Computed values

monoclinic H2FeSO5 in C2/c, monoclinic, Cl_O (4-fold site), substituted fraction x = 1/20 by LDA => a 6.779 Å, lattice parameter b 7.868 Å, unit cell dimension c 7.402 Å, average bond length at the dopant site (2 nearest neighbors) 1.699 Å, relative change in volume per atom 4.424 %
WSeTe, Bi_W in a sheet, substituted fraction x = 1/12 by r²SCAN => a 3.516 Å, lattice parameter b 6.058 Å, thickness between the outermost atoms 3.834 Å, average bond length at the dopant site (6 nearest neighbors) 2.927 Å, areal strain based on area per atom 4.757 %
Y2ScAlN4 in R-3m by GGA-PBE => a 3.283 Å, unit cell dimension c 31.76 Å
trigonal WMoS3Se in P3m1, trigonal, Re_Mo, substituted fraction x = 1/4 by r2SCAN+D3(BJ) => a 3.210 Å, unit cell dimension c 12.46 Å, average bond length at the dopant site (6 nearest neighbors) 2.388 Å, relative change in volume per atom 0.082 %
trigonal Nb3RuN4 in P3m1, trigonal, Sn_Nb (site 1 of 3), biaxial ε_∥ = -0.75% on (0001), 16.7% Sn by GGA-PBEsol => a 3.082 Å, unit cell dimension c 10.92 Å, average bond length at the dopant site (6 nearest neighbors) 2.908 Å, relative change in volume per atom 7.743 %
tetragonal CdHfAs2O8 in I-4m2, tetragonal by GGA-PBEsol => a 6.882 Å, unit cell dimension c 6.165 Å, D_calc 6.469 g/cc, average nearest-neighbor distance 1.793 Å, shortest interatomic distance 1.710 Å
orthorhombic ordered Zr0.5Ti0.5Si in Pmn21, orthorhombic, Ge_Si (next to 2 Si, 4 Ti and 3 Zr), substituted fraction x = 1/16 by GGA-PBEsol => a 3.705 Å, lattice parameter b 6.706 Å, unit cell dimension c 5.144 Å, average bond length at the dopant site (9 nearest neighbors) 2.662 Å, relative change in volume per atom 0.414 %
orthorhombic ZrSnS4 in Imma, orthorhombic by GGA-PBE => a 7.396 Å, lattice parameter b 7.423 Å, unit cell dimension c 10.70 Å, D_calc 3.825 g/cc, average nearest-neighbor distance 2.576 Å, average bond length from Sn to its 6 closest atoms 2.607 Å
orthorhombic MoReS2Te2 in Imm2, orthorhombic by r²SCAN => a 7.026 Å, lattice parameter b 7.349 Å, unit cell dimension c 10.31 Å
orthorhombic ordered Ge0.375Si0.625 in Cmm2, orthorhombic by r²SCAN => a 7.802 Å, lattice parameter b 7.807 Å, unit cell dimension c 5.517 Å
TiNbInC in P-6m2, Cl substituting for C, 1 in 8 by GGA-PBE => a 3.178 Å, unit cell dimension c 14.49 Å, average bond length at the dopant site (6 nearest neighbors) 2.347 Å, relative change in volume per atom 2.349 %
hexagonal NbWSe4 in P-6m2, hexagonal, P_Se (next to 3 W), 6.25% P doping by r2SCAN+rVV10 => a 3.387 Å, unit cell dimension c 12.87 Å, average bond length at the dopant site (3 nearest neighbors) 2.409 Å, relative change in volume per atom -0.566 %
1T-NbSe2 in P-3m1, Bi substituting for Nb, 11.1% Bi by r2SCAN+D3(BJ) => a 3.588 Å, unit cell dimension c 6.120 Å, average bond length at the dopant site (6 nearest neighbors) 2.780 Å, relative change in volume per atom 4.229 %
YSc2InN4 in I-4m2, Zr substituting for Y, 1 in 4 by GGA-PBEsol => a 4.602 Å, unit cell dimension c 9.217 Å, average bond length at the dopant site (6 nearest neighbors) 2.248 Å, relative change in volume per atom -1.394 %
KAlSeTe in Fmmm by GGA-PBE => a 6.793 Å, lattice parameter b 11.96 Å, unit cell dimension c 12.09 Å
NaCuSe in Cmme, Sb substituting for Se, under +0.8% of biaxial strain in the (110) plane, 12.5% Sb by GGA-PBE => a 5.845 Å, lattice parameter b 5.853 Å, unit cell dimension c 6.953 Å, average bond length at the dopant site (4 nearest neighbors) 2.607 Å, relative change in volume per atom 1.475 %
cubic ordered Hf0.5Zr0.5Mo2 in F-43m, cubic, W_Mo, 25% W doping by GGA-PBEsol => a 7.526 Å, average bond length at the dopant site (6 nearest neighbors) 2.668 Å, relative change in volume per atom 0.485 %
orthorhombic K2AgAs in Cmcm, orthorhombic by GGA-PBEsol => a 9.952 Å, lattice parameter b 7.821 Å, unit cell dimension c 5.964 Å, D_calc 3.734 g/cc, average nearest-neighbor distance 2.954 Å, average bond length from Ag to its 2 closest atoms 2.520 Å
La3Y3Ta2O14 in Pm by r²SCAN => a 6.549 Å, lattice parameter b 7.645 Å, unit cell dimension c 6.576 Å, D_calc 6.827 g/cc, average nearest-neighbor distance 2.108 Å, ∠(a, c) of the conventional cell 110.3 degrees
monoclinic PtPd3Ge2Si2 in Pm, monoclinic by r²SCAN => a 5.674 Å, lattice parameter b 3.570 Å, unit cell dimension c 6.152 Å, ∠(a, c) of the conventional cell 90.19 degrees
CoPdNi in I4mm by GGA-PBEsol => a 2.595 Å, unit cell dimension c 10.61 Å, D_calc 10.42 g/cc, average nearest-neighbor distance 2.474 Å, shortest interatomic distance 2.414 Å
monoclinic Sb4SSe2Te3 in Cm, monoclinic by r2SCAN+D3(BJ) => a 20.06 Å, lattice parameter b 4.132 Å, unit cell dimension c 7.159 Å, D_calc 5.975 g/cc, average nearest-neighbor distance 2.882 Å, ∠(a, c) of the conventional cell 97.06 degrees
rhombohedral CdMnSSe in R3m, rhombohedral by GGA-PBEsol => a 3.776 Å, unit cell dimension c 18.72 Å
ZrMo2 Laves phase, vanadium atom occupying a molybdenum lattice site, substituted fraction x = 1/16 by GGA-PBEsol => a 7.517 Å, average bond length at the dopant site (6 nearest neighbors) 2.633 Å, relative change in volume per atom -0.651 %